Calculated properties

According to ωB97M-V//ωB97X-D3(BJ), the reaction SiCl(NH₂)₂⁺(g) → Si(NH₂)₂(g) + Cl⁺(g) (remark: not checked against measurements) has an E_diss at 0 K of 9.57 eV.

According to PBEsol ΔSCF on r²SCAN+rVV10 geometries, a surface Ni atom (bonded to 4 Si, and to In of the adsorbate; 0.1 Å below the adsorbate-free surface's top heavy atom; one of 2 alike) beside reacted InMe3 (split into CH3In (on Ni and Si) and 2 × CH3 (on Si)) on clean NiSi(010) slab (Miller indices referred to the Pnma cell with b shortest) (adsorbed at an areal density of 0.89/nm²) (remark: its lab check passed, but had no case like this; the thin slab distorts; the surface is metastable, as it has a lower form; other products may be lower) has a Ni 2p3/2 chemical shift referenced to the substrate's own Ni 2p3/2 line of -0.82 eV.

According to r²SCAN with semicore states, the 48 In atoms in amorphous ternary oxide containing indium and gallium in a mole ratio of 2 to 1 (pristine, quenched model 2) (remark: such values missed their lab check, which had only other elements; a learned potential made the glass) has an avg. ¹¹⁵In QCC magnitude (C_Q, all sites) of 224 MHz, a mean indium-115 quadrupolar coupling magnitude C_Q for the 3 atoms with 4 oxygen nearest neighbours of 232 MHz, a mean indium-115 quadrupolar coupling magnitude C_Q for the 11 atoms with 5 oxygen nearest neighbours of 252 MHz, a mean indium-115 quadrupolar coupling magnitude C_Q for the 30 atoms with 6 oxygen nearest neighbours of 211 MHz and a mean indium-115 quadrupolar coupling magnitude C_Q for the 4 atoms with 7 oxygen nearest neighbours of 238 MHz.

At the r²SCAN+rVV10 level, o-HfO₂ (Pca2₁, polar) (epitaxially strained to the (111) plane of the polar phase at +1% biaxial strain, in its own lowest-energy orientation) shows an average effective coordination number of Hf of 6.8, a mean bond distance of Hf to its bonded neighbours of 2.138 Å, an average effective coordination number of O of 3.4 and a mean bond distance of O to its bonded neighbours of 2.137 Å.

According to rev-vdW-DF2, HNMe2 adsorbed on bare RuAl(110) (molecularly adsorbed at 1.00 per nm²) (remark: the same calculation in r2SCAN+rVV10 missed its lab check) has an adsorbate binding energy Eb (more negative = stronger binding) of -1.28 eV.

At the harmonic transition-state theory on r²SCAN+rVV10//rev-vdW-DF2 level, the elementary step AlI₃* + NiCl₂* → AlClI₃* + NiCl* on Al/Ni-terminated NiAl(110) (remark: the same calculation in rev-vdW-DF2 missed its lab check on barriers; an adsorbate has partly split; close to its periodic image, so may depend on the cell's size; only an estimate, as no saddle converged; further bonds break past the saddle) shows a log₁₀(k_−1/s⁻¹), reverse step, per site with θ = 1 for each reacting adsorbate, T = 300 °C of 5.5.

According to r²SCAN-D4//ωB97X-D3(BJ), the gas-phase dissociative electron attachment e⁻ + MoCp(OH) → Mo(OH) + Cp⁻ (remark: not checked against measurements) has a thermochemical threshold at 0 K of 2.09 eV.

According to r²SCAN+rVV10, the reaction Mg* + N2H4(g) → Mg(N2H4)* at a top Mg atom (originally bonded to 5 Cl) on MgCl₂ surface with (101̄4) orientation (A = 1.56 nm² per surface cell) (remark: not checked against measurements) has a ligand uptake energy (negative = exothermic) of -1.20 eV.

At the r²SCAN level, an In atom (bonded to 5 O at 2.09 to 2.31 Å) in a-InGaZnO₄ obtained at a quenching rate of 3 K ps⁻¹ (pristine, quenched model 5) (remark: such values missed their lab check, which had only other elements; a learned potential made the glass) shows a C_Q(¹¹⁵In) of -144 MHz and an electric-field-gradient (EFG) asymmetry η of 0.71.

According to r²SCAN, an In atom (with a share of the trapped electrons; neighbours O at 2.17, 2.18, 2.20, 2.29 and 2.34 Å; nearest metal In at 2.83 Å; 4.95 Å from the defect) at interstitial H (charge -1; as a hydroxyl; nearest metals Ga at 2.4 Å, Zn at 2.4 Å, Ga at 2.6 Å, In at 2.8 Å and Zn at 2.9 Å) in non-crystalline In–Ga–Zn oxide with [In]:[Ga]:[Zn] = 2:2:1 (remark: such values missed their lab check, which had only other elements; a learned potential made the glass; it may ionize in a larger cell; metals trap two of the electrons, and in HSE06 such forms are almost never as stable as charge +1) has a C_Q(¹¹⁵In) of 181 MHz and an electric-field-gradient (EFG) asymmetry η of 0.16.

At the scalar-relativistic r²SCAN level, a free pair of neutral potassium and titanium atoms (lowest state found, positive when the dipole vector (− to +) points toward Ti) shows a dipole moment at a separation of 1.1 Å of 0.63 D, a dipole moment at a separation of 1.2 Å of 0.55 D, a dipole moment at a separation of 1.3 Å of 0.13 D, a dipole moment at a separation of 1.4 Å of -0.44 D, a dipole moment at a separation of 1.5 Å of -1.07 D and a dipole moment at a separation of 1.6 Å of -1.70 D.

According to r²SCAN, a Ga atom (bonded to 5 O; 2.81 Å from the defect) at an O vacancy holding two H (charge +2; as one H on metal and a hydroxyl; the missing O was bonded to 3 Ga; nearest metals Ga at 1.8 Å, Ga at 1.9 Å, Ga at 2.4 Å, Ga at 3.1 Å and Ga at 3.5 Å) in Ga₂O₃ (amorphous) (remark: not checked against measurements; a learned potential made the glass; without the cell's charged background, about 0.2 eV higher per unit of positive charge; with the core hole its sign may differ) has an initial-state chemical shift of the Ga 1s binding energy from its mean in the defect-free film of -0.04 eV and an initial-state chemical shift of the Ga 1s XPS binding energy from the same atom's defect-free value of 0.17 eV.

At the HSE level, a germanium self-interstitial in Ge (at the measured lattice, charge +1, spin 1/2, about Cs symmetry, nucleus: Ge with 5 Ge at 2.41 to 2.82 Å, 5.13 Å from the atom with the most spin) (remark: this charge is never the stable one; the isotropic part lacks core polarization) shows an isotropic component of the germanium-73 hyperfine tensor of -17.8 MHz and an anisotropic ⁷³Ge hyperfine coupling constant b (A∥ = a + 2b) of -1.80 MHz.

According to LAK on r²SCAN geometries, a Ga atom (neighbours O at 1.78, 1.85, 1.85 and 1.88 Å; nearest metal Zn at 2.99 Å; 3.89 Å from the defect) at an O vacancy (charge +1; the missing O was bonded to 3 Ga; nearest metals Ga at 1.6 Å, Ga at 2.0 Å, Ga at 2.1 Å, Zn at 3.1 Å and Ga at 3.1 Å) in amorphous ternary oxide containing gallium and zinc in a mole ratio of 5 to 1 (remark: not checked against measurements; a learned potential made the glass; the isotropic part lacks core polarization; this form is never the stable one in HSE06) has an isotropic ⁶⁹Ga hyperfine interaction A_iso of 46.8 MHz, a ⁶⁹Ga principal hyperfine coupling (smallest in magnitude) of 44.9 MHz, a ⁶⁹Ga hyperfine principal value (intermediate in magnitude) of 45.4 MHz and a largest-magnitude ⁶⁹Ga A-tensor principal component of 49.9 MHz.

At the rev-vdW-DF2//r²SCAN+rVV10 level, the reaction H* + H* → H2(g) (recombinative desorption) at two top atoms that surface each other across a trough (Ge-H and Sn-H) on (110) face of germanium capped with hydrogen atoms (lateral cell area of 1.36 nm²) (remark: not checked against measurements) shows a ΔE_rxn (separated products) of 0.85 eV, a ΔE(ads. products), pre-desorption reaction energy of 0.81 eV and a desorption energy of the gaseous product of 0.04 eV.

According to rev-vdW-DF2, the band of the antisymmetric N-H stretch of weakly hydrogen-bonded NH2 bonded to Si (4 modes per cell) at the reacting site before the step N-MoF5* + N2H4 → N-MoF4(NHNH2)* + HF (earlier: MoF6 binds at N-H and loses F as HF; one surface proton had also moved) on β-Si₃N₄(0001) with NH₂ and NH coverages of 6.0 and 6.0 nm⁻² (A_cell = 1.5 nm²) (remark: such values missed their lab check in r2SCAN+rVV10) has an ω_harm (intensity-weighted mean) of 3506 cm-1.

At the r²SCAN with semicore states level, a Zn atom (bonded to 4 O at 1.94 to 2.19 Å) in non-crystalline In–Ga–Zn oxide with [In]:[Ga]:[Zn] = 1:1:2 (pristine, quenched model 2) (remark: such values missed their lab check; a learned potential made the glass) shows a ⁶⁷Zn C_Q of 26.0 MHz.

According to r²SCAN, carbon at an interstitial site in Ru₂Si in Pnma (remark: not checked against measurements) has an E_f − E_f,min for C sites, Ru-rich limit bounded by zero native defect formation energy of 0.00 eV, an E_f − E_f,min for C sites, Si-rich limit bounded by zero native defect formation energy of 0.00 eV and a ΔEf relative to the most stable C site (midpoint chemical potentials) of 0.00 eV.

According to ωB97X-D3(BJ), gaseous YCl3(SMe2) (name: trichloro(dimethyl sulfide)yttrium) has a Hirshfeld partial charge on yttrium of 0.61 e, a least positive Hirshfeld charge at a single Cl center of -0.32 e, a highest Hirshfeld charge on any Cl atom of -0.31 e and a Hirshfeld charge on the dimethyl sulfide ligand of 0.33 e.

According to r²SCAN+rVV10, tetragonal (P42/nmc) Hf0.5Zr0.5O2 with In on 6.25% of the cation sites and Ta on 6.25% of the cation sites (stress-free, one quasi-random Hf14Zr14In2Ta2O64 cell) has a mean atomic charge of In from Bader analysis of 2.03 e, a mean atomic charge of Hf from Bader analysis of 2.74 e, a mean atomic charge of Zr from Bader analysis of 2.70 e, a mean atomic charge of Ta from Bader analysis of 3.03 e and a mean atomic charge of O from Bader analysis of -1.35 e.

At the LAK + Boltzmann transport with a constant relaxation time level, LaRuSi₂ in P2₁/m (geometry optimized at the r²SCAN level, axis convention b < a < c) (remark: the same calculation in r2SCAN missed its lab check on Hall coefficients for a constant mean free path; a component's sign depends on the scattering that is assumed) shows an ordinary Hall coefficient R0 in the weak-field limit at 295 K, averaged over directions (negative for electron-like carriers) of 1.59 ×10⁻¹⁰ m³/C.

According to RPBE ΔSCF on r²SCAN+rVV10 geometries, a C atom (bonded to 3 H and N; one of 2 alike) of intact adsorbed HNMe2 on bare Cu(111) (coverage 1.14 per nm²) (remark: its lab check passed, but had no case like this) has a C 1s core-level binding energy relative to EF (calibrated against one experimental peak) of 285.82 eV.

According to LC-ωPBE-D3(BJ)/SMD//B3LYP-D4, the reaction HF + SiH(OH)(SiH₃)₂ → SiF(OH)(SiH₃)₂ + H₂ in aqueous solution (1 M undissociated species in pure water, implicit solvent only) (remark: checked against only a few measurements; the continuum hydrates HF too weakly) has a ΔG_rxn at 25 °C of -101.3 kJ/mol.

At the CCSD(T)//ωB97X-D3(BJ) level, the gas-phase dissociative electron attachment e⁻ + Hacnac → CH3NHC(CH3)CHCO⁻ + CH3 (parent molecule: 4-methylamino-3-penten-2-one) (remark: not checked against measurements; a ground state's spin is unsure) shows a thermochemical threshold at 0 K of 3.47 eV.